Computed values

Calculations on W2Ni6SiGe3 (I4mm, no. 107) with PBEsol yield a ΔEf of -0.13 eV per atom.

Calculations on CaTiAs2O8 (P-3, no. 147) with MACE-MPA-0 (machine-learned potential) (remark: doubtful) yield a ΔEf of -2.14 eV per atom.

Calculations on MgYRh2Ga2 (P-3m1, no. 164) with r2SCAN+SOC yield a ΔEf of -0.79 eV per atom.

With BEEF-vdW, we obtain for TaNbW2Co8 (P3m1, no. 156) a ΔEf of -0.04 eV per atom.

With r2SCAN, we obtain for ZrSi3CGe3 (P3m1, no. 156) a ΔEf of -0.05 eV per atom.

Calculations on Cu2ZnGa2S5 (Cm, no. 8) with MACE-MPA-0+D3(BJ) (machine-learned potential) yield a ΔEf of -0.69 eV per atom.

With PBEsol, we obtain for TiFe4Ir (F-43m) a ΔEf of -0.24 eV per atom.

Calculations on Gd3O2F4 (I4/mmm, no. 139) with r2SCAN yield a ΔEf of -3.87 eV per atom.

Calculations on SrV2O5 (Pmmn, no. 59) with PBEsol yield a ΔEf of -2.67 eV per atom.

Calculations on Ir3Au (P4/mmm, no. 123) with RPA@r2SCAN yield a ΔEf of 0.19 eV per atom.

With r2SCAN, we obtain for Rh3Cu2Ag2 (Cmcm, no. 63) a ΔEf of 0.15 eV per atom.

With r2SCAN, we obtain for CuGa2AsS2 (I-4m2) a ΔEf of -0.59 eV per atom.

With OFR2, we obtain for Nb5Pt (C2/m, no. 12) a ΔEf of -0.26 eV per atom.

Calculations on Lu4AsSb2Bi (P2/m, no. 10) with r2SCAN (remark: doubtful: it includes the strain energy of another functional's geometry) yield a ΔEf of -1.22 eV per atom.

With MACE-MPA-0 (machine-learned potential), we obtain for Zn3S2Se (R3m, no. 160) a ΔEf of -0.77 eV per atom.

Calculations on Ca3LaSe4 (Cmmm, no. 65) with HSE06 (remark: doubtful: it includes the strain energy of another functional's geometry) yield a ΔEf of -2.17 eV per atom.

With r2SCAN, we obtain for HfZr2Pt4As4 (I-42m) a ΔEf of -0.93 eV per atom.

With OFR2, we obtain for Ti2ZnN (R-3m, no. 166) (remark: doubtful: it includes the strain energy of another functional's geometry) a ΔEf of -1.16 eV per atom.

With MS0, we obtain for Lu2Zr2S7 (Fd-3m, no. 227) a ΔEf of -1.66 eV per atom.

With r2SCAN, we obtain for Y2Co3NiSi4 (C222, no. 21) (remark: doubtful: it includes the strain energy of another functional's geometry) a ΔEf of -0.80 eV per atom.

Calculations on VBr3 (C2/m, no. 12) with HSE06+D3(BJ) (remark: doubtful: it includes the strain energy of another functional's geometry) yield a ΔEf of -1.45 eV per atom. In experiments on VBr3 (R-3), the formation enthalpy is -433.5 kJ/mol, or -1.123 eV/atom (298 K).

Calculations on CoPt2Ni6 (C2/m, no. 12) with r2SCAN (remark: doubtful: it includes the strain energy of another functional's geometry) yield a ΔEf of -0.07 eV per atom.

With PBEsol, we obtain for Sc4AgZn2In (R-3m) a ΔEf of -0.38 eV per atom.

Calculations on NbTaCr2C4 (R-3m, no. 166) with PET-OMat-S (machine-learned potential) yield a ΔEf of -0.17 eV per atom.

With PBEsol, we obtain for SrNb6O16 (Amm2, no. 38) a ΔEf of -2.79 eV per atom.

Calculations on BaCa5O6 (C2/m, no. 12) with optB88-vdW (remark: doubtful: it includes the strain energy of another functional's geometry) yield a ΔEf of -3.29 eV per atom.

With WC, we obtain for TaNiGa (P-62m) (remark: doubtful: it includes the strain energy of another functional's geometry) a ΔEf of -0.35 eV per atom.

Calculations on Hf5Bi2N3 (R-3m, no. 166) with r2SCAN yield a ΔEf of -1.08 eV per atom.

With r2SCAN+rVV10, we obtain for C3H3BrN2O3 (P21/m, no. 11) a ΔEf of -0.12 eV per atom.

With PBEsol, we obtain for Mo2Rh3Co3 (Amm2, no. 38) a ΔEf of -0.14 eV per atom.

Calculations on Mg3STe2 (Imm2) with PBEsol yield a ΔEf of -0.99 eV per atom.

Calculations on AlHf2NbO8 (I-4m2) with HSE06 yield a ΔEf of -3.19 eV per atom.